crystal; system; theory; remark; result
Si-for-C substitution in the near-interface region of SiO2 on polar-oriented 4H-SiC; C-terminated (000-1) 4H-SiC/SiO2 interface 2, site 0.4 Å from it on the 4H-SiC side, bonded to 4 Si; HSE06; one site in one model; "net spin moment, q = 0 0.00 μB; Si–Si bond length, the shortest bond of the Si atom, in charge state 0 2.178 Å; IAO partial charge on Si (charge state 0) -0.34 e"
vacant O site near the boundary between non-crystalline SiO2 and non-crystalline InGaZnO4; 0.8 Å deep in the a-InGaZnO4 layer measured from interface 1, bonded to 1 Ga, 1 In and 1 Si; HSE06; one site in one model; "net spin moment, q = 0 0.00 μB; minimum cross-vacancy Si-In distance, q = 0 2.64 Å"
Si dangling bond (backed by three O) with added F near the interface of SiO2 on Si(001) (model 3); within non-crystalline SiO2, 3.6 Å from interface no. 2; HSE06; one site in one model; "net spin moment, q = 0 0.00 μB; F–Si bond length, the shortest bond of the F atom, in charge state 0 1.576 Å; IAO partial charge on F (charge state 0) -0.55 e"